Computed values

We ran r2SCAN with HSE06 band edges on a substitutional Tb impurity at the Sr site in Sr₂ZrO₄ (space group #55) (remark: further charges may be stable) and found that its number of unpaired non-4f electrons (q = +1) is 0.00 and its number of unpaired non-4f electrons (q = 0) is 1.

When a substitutional Nd impurity at the Ti site in Ti₂O(PO₄)₂ (space group #2) (2i site at (0.28, 0.77, 0.15)) is calculated with r2SCAN with HSE06 band edges (remark: further charges may be stable), the number of unpaired non-4f electrons (q = 0) is 1 and the number of unpaired non-4f electrons (q = -1) is 0.00.

When a substitutional Sm impurity at the Sr site in SrWO₄ (space group #125) is calculated with r2SCAN with HSE06 band edges (remark: further charges may be stable), the number of unpaired non-4f electrons (q = +1) is 0.00 and the number of unpaired non-4f electrons (q = 0) is 1.

When a substitutional Nd impurity at the Pt site in Rb₂PtCl₆ (space group #225) is calculated with r2SCAN+rVV10 with HSE06 band edges, the number of unpaired non-4f electrons (q = +1) is 0.00, the number of unpaired non-4f electrons (q = 0) is 1 and the number of unpaired non-4f electrons (q = -1) is 0.00.

We ran r2SCAN with HSE06 band edges on a substitutional Pm impurity at the Ag site in Ba₄AgAuO₆ (space group #63) and found that its number of unpaired non-4f electrons (q = +2) is 0.00, its number of unpaired non-4f electrons (q = +1) is 1 and its number of unpaired non-4f electrons (q = 0) is 0.00.

We ran r2SCAN with HSE06 band edges on a substitutional Pm impurity at the Mg site in MgHf₂O₅ (space group #63) and found that its number of unpaired non-4f electrons (q = +1) is 0.00, its number of unpaired non-4f electrons (q = 0) is 1, its number of unpaired non-4f electrons (q = -1) is 0.00, its number of unpaired non-4f electrons (q = -2) is 1 and its number of unpaired non-4f electrons (q = -3) is 0.00.

We ran r2SCAN+rVV10 with HSE06 band edges on a substitutional Ca impurity at the Er site in spinel Er₂MgSe₄ (remark: further charges may be stable) and found that its number of unpaired non-4f electrons (q = 0) is 1 and its number of unpaired non-4f electrons (q = -1) is 0.00.

We ran r2SCAN with HSE06 band edges on a substitutional Pm impurity at the Ca site in Ca₂SiS₄ (space group #62) (4c lattice site at (0.23, 0.25, 0.48) in reduced coordinates) (remark: further charges may be stable) and found that its number of unpaired non-4f electrons (q = +1) is 0.00 and its number of unpaired non-4f electrons (q = 0) is 1.

When a substitutional Tb impurity at the Au site in K₃Au₃Sb₂ (space group #166) is calculated with r2SCAN+rVV10 with HSE06 band edges, the number of unpaired non-4f electrons (q = +2) is 0.00 and the number of unpaired non-4f electrons (q = +1) is 1.

When a substitutional Pr impurity at the Ag site in AgMnO₄ (space group #14) is calculated with r2SCAN with HSE06 band edges, the number of unpaired non-4f electrons (q = +2) is 0.00, the number of unpaired non-4f electrons (q = +1) is 1 and the number of unpaired non-4f electrons (q = 0) is 2.

We ran r2SCAN with HSE06 band edges on interstitial Tb in TbHo₃S₆ (space group #11) (remark: further charges may be stable) and found that its number of unpaired non-4f electrons (q = +3) is 0.00, its number of unpaired non-4f electrons (q = +2) is 1 and its number of unpaired non-4f electrons (q = +1) is 0.00.

We ran r2SCAN with HSE06 band edges on a substitutional Er impurity at the Ca site in Ca₂HfZrO₆ (space group #14) (remark: further charges may be stable) and found that its number of unpaired non-4f electrons (q = +1) is 0.00 and its number of unpaired non-4f electrons (q = 0) is 1.

We ran r2SCAN+rVV10 with HSE06 band edges on Tm on Ba's site in Ba3Al3As5 (space group R-3c) (site 6a at 0 0 0.25) and found that its number of unpaired non-4f electrons (q = +1) is 0.00 and its number of unpaired non-4f electrons (q = 0) is 1.

When a substitutional Mg impurity at the Dy site in C-type Dy₂O₃ (Wyckoff position 8a (0, 0, 0)) is calculated with r2SCAN with HSE06 band edges (remark: further charges may be stable), the number of unpaired non-4f electrons (q = +1) is 0.00, the number of unpaired non-4f electrons (q = 0) is 1 and the number of unpaired non-4f electrons (q = -1) is 0.00.

When a substitutional Dy impurity at the Ba site in Ba₂GaNbO₆ (space group #225) is calculated with r2SCAN with HSE06 band edges (remark: further charges may be stable), the number of unpaired non-4f electrons (q = +1) is 0.00 and the number of unpaired non-4f electrons (q = 0) is 1.

When a substitutional Ho impurity at the Ga site in Ga₃AlO₆ (space group #148) (6c lattice site at (0, 0, 0.18) in reduced coordinates) is calculated with r2SCAN with HSE06 band edges, the number of unpaired non-4f electrons (q = +1) is 1 and the number of unpaired non-4f electrons (q = 0) is 0.00.